Calculated properties

amorphous InGaZnO₄ with a low mass density of 5.53 g cm⁻³, Zn atom (bonded to 4 O; 2.16 Å from the defect) at an O vacancy (charge 0; the missing O was bonded to 1 In, 1 Ga and 1 Zn; nearest metals Zn at 2.2 Å, In at 2.2 Å, Ga at 2.6 Å, Zn at 3.2 Å and Zn at 3.3 Å) by HSE06 on r2SCAN geometries (remark: such values missed their lab check; a learned potential made the glass; it may ionize in a larger cell) => nuclear quadrupole coupling constant C_Q of ⁶⁷Zn -34.2 MHz
a-In-Zn-O (cation ratio In:Zn = 1:3), Zn atom (bonded to 4 O; 2.54 Å from the defect) at interstitial H (charge -1; as a hydroxyl; nearest metals Zn at 2.3 Å, Zn at 2.4 Å, Zn at 2.5 Å, Zn at 2.7 Å and Zn at 2.9 Å) by LAK on r2SCAN geometries (remark: such values missed their lab check; a learned potential made the glass; it may ionize in a larger cell; metals trap two of the electrons, and in HSE06 such forms are almost never as stable as charge +1; includes a lasting rearrangement of the glass) => nuclear quadrupole coupling constant C_Q of ⁶⁷Zn -20.3 MHz
amorphous In-Ga-Zn oxide (In:Ga:Zn = 4:2:3), Zn atom (bonded to 4 O; to 5 O without the defect; 2.33 Å from the defect) at an O vacancy holding one H (charge -1; as H on metal; the missing O was bonded to 1 In, 1 Ga and 2 Zn; nearest metals Zn at 1.6 Å, In at 2.0 Å, In at 2.2 Å, Zn at 2.3 Å and Ga at 3.0 Å) by HSE06 on r2SCAN geometries (remark: such values missed their lab check; a learned potential made the glass; it may ionize in a larger cell; metals trap two of the electrons, and in HSE06 such forms are almost never as stable as charge +1) => nuclear quadrupole coupling constant C_Q of ⁶⁷Zn 16.1 MHz